{"compound": "Cd2Sn2AsP3", "space_group": "C2", "system": "Zn substituting for Cd, 1 in 8", "method": "DFT-r2SCAN", "substitutional energy [eV]": -0.20}
{"compound": "Al3InO6", "space_group": "No. 146", "system": "Zn-for-In substitution (Zn_In), 1 in 4", "method": "PET-OMat-S+D3(BJ) (machine-learned potential)", "substitutional energy [eV]": 1.13}
{"compound": "TlPd2Li", "space_group": "No. 139", "system": "Pb-for-Tl substitution (Pb_Tl), 1 in 8", "method": "LAK", "remark": "doubtful: it includes the strain energy of another functional's geometry", "substitutional energy [eV]": -0.21}
{"compound": "Li2Mg3As2Se", "space_group": "P4/mmm", "system": "P substituting for Se, 1 in 4", "method": "PBE+D3(BJ)", "remark": "doubtful: it includes the strain energy of another functional's geometry", "substitutional energy [eV]": 1.54}
{"compound": "Zr2TaC2N", "space_group": "I4/mmm", "system": "W substituting for Zr, 1 in 10", "method": "TPSS", "remark": "doubtful: it includes the strain energy of another functional's geometry", "substitutional energy [eV]": 2.45}
{"compound": "MgZnO2", "space_group": "P4/mmm", "system": "In substituting for Mg, 1 in 8", "method": "optB86b-vdW", "remark": "doubtful: it includes the strain energy of another functional's geometry", "substitutional energy [eV]": 4.60}
{"compound": "GaLi5N2Te", "space_group": "No. 123", "system": "Cl-for-Te substitution (Cl_Te), 1 in 4", "method": "SevenNet-0 (machine-learned potential)", "substitutional energy [eV]": -1.58}
{"compound": "niobium phosphide (NbP)", "space_group": "No. 109", "system": "Hf-for-Nb substitution (Hf_Nb), 1 in 18", "method": "WC", "remark": "doubtful: it includes the strain energy of another functional's geometry", "substitutional energy [eV]": -0.14}
{"compound": "WTa2ZrC4", "space_group": "No. 65", "system": "Mo-for-W substitution (Mo_W), 1 in 4", "method": "PET-MAD-S 1.6 (machine-learned potential)", "substitutional energy [eV]": -0.26}
{"compound": "Ta2NbP3", "space_group": "C2", "system": "W substituting for Ta (site 1 of 2), 1 in 10", "method": "DFT-PBEsol", "substitutional energy [eV]": 0.80}
{"compound": "zinc chromite (ZnCr2O4)", "space_group": "No. 141", "system": "F-for-O substitution (F_O), 1 in 16", "method": "TPSS", "remark": "doubtful: it includes the strain energy of another functional's geometry", "substitutional energy [eV]": 1.34}
{"compound": "Ca5Si3", "space_group": "No. 69", "system": "Ni-for-Si substitution (Ni_Si) (8-fold site), 1 in 12", "method": "DFT-PBE", "remark": "doubtful: it includes the strain energy of another functional's geometry", "substitutional energy [eV]": 1.63}